Simulation summary

| compound | system | method | remark | initial-state In 1s binding-energy shift (relative to its element's mean in the defect-free film) [eV] | initial-state In 1s binding-energy shift (relative to the same atom without the defect) [eV] |
|---|---|---|---|---|---|
| InGaZnO4 in the amorphous state | In atom (bonded to 7 O; to 6 O without the defect; 3.73 Å from the defect) at an O vacancy holding two H (charge 0; as two H on metals; the missing O was bonded to 1 In and 2 Ga; nearest metals Ga at 2.0 Å, Ga at 2.0 Å, In at 2.4 Å, Zn at 2.9 Å and Zn at 3.0 Å) | r2SCAN | not checked against measurements; a learned potential made the glass; with the core hole its sign may differ | 0.02 | -0.28 |